- gaseous YCl3(OMe2)⁻, doublet, anion of: trichloro(dimethyl ether)yttrium: ωB97X-D3(BJ) shortest central atom–ligand distance d(Y–Cl) 2.516 Å, longest Y–Cl distance from the central atom to a ligand 2.554 Å, r(Y-O) 2.502 Å, smallest angle between two Y–Cl bonds at the same Y atom 103 °, ∠(Cl–Y–Cl)_max 121 °, minimum Cl-Y-O angle 78 °
- gaseous YCl3⁺, doublet, cation of: yttrium trichloride: ωB97X-D3(BJ) shortest central atom–ligand distance d(Y–Cl) 2.345 Å, longest Y–Cl distance from the central atom to a ligand 2.497 Å, smallest angle between two Y–Cl bonds at the same Y atom 64 °, ∠(Cl–Y–Cl)_max 116 °
- gaseous YCl3(NH3)⁻, doublet, anion of: amminetrichloroyttrium: ωB97X-D3(BJ) shortest central atom–ligand distance d(Y–Cl) 2.523 Å, longest Y–Cl distance from the central atom to a ligand 2.544 Å, r(Y-N) 2.507 Å, smallest angle between two Y–Cl bonds at the same Y atom 106 °, ∠(Cl–Y–Cl)_max 118 °, minimum Cl-Y-N angle 79 °